Formula & Method & Remark & Dissociation energy (T = 0 K) [eV] \\
\hline
gas-phase dissociation Sc(iPr)Cl2⁻ (rearranged) → Sc(iPr)Cl + Cl⁻ & ωB97M-V//ωB97X-D3(BJ) & not checked against measurements & 2.96 \\